monoclinic ordered Ge0.125Si0.875 in Pm, -2.4% strain applied along the [001] axis by rSCAN -> computed E_g^dir 0.231 eV
Ge3SiO8 in P2, +4.5% uniaxial strain along [100], other dimensions held by CHGNet 0.3.0 (machine-learned potential) -> strain energy 17.37 meV per atom, longitudinal stress in uniaxial tension (+) or compression (−) 12.78 GPa
KLaSn2O6 in Pmm2 by DFT-PBEsol (remark: doubtful: it includes the strain energy of another functional's geometry) -> formation energy -2.21 eV atom⁻¹
orthorhombic Ti2MoVSi4 (titanium molybdenum vanadium silicide) in Pmm2, -3% (010) biaxial strain by DFT-PBE -> computed bandgap energy 0.00 eV